First-principles data

Within PBEsol on HSE06 geometries, a N substitutional on C complexed with a Si vacancy defect in 4H-SiC (4H polytype, charge -1, spin 1, on the hexagonal site of C and the quasi-cubic site of Si, about Cs symmetry, nucleus: C with 3 Si at 1.82 to 1.83 Å, 3.31 Å from the atom with the most spin) is found to have an isotropic ¹³C hyperfine coupling constant of 54.4 MHz, a b(¹³C) (where A∥ = a + 2b) of 18.6 MHz and a ∫(ρ↑ − ρ↓) dV over the atom's Voronoi cell of 0.439 electrons. A substitutional F impurity in diamond (C) (charge -2, spin 1/2, about Cs symmetry, nucleus: C with 4 C at 1.46 to 1.55 Å, 1.46 Å from the atom with the most spin) was studied in PBEsol on HSE06 geometries, where its isotropic ¹³C hyperfine coupling constant equals -15.3 MHz, its b(¹³C) (where A∥ = a + 2b) equals 0.91 MHz and its ∫(ρ↑ − ρ↓) dV over the atom's Voronoi cell equals 0.002 electrons.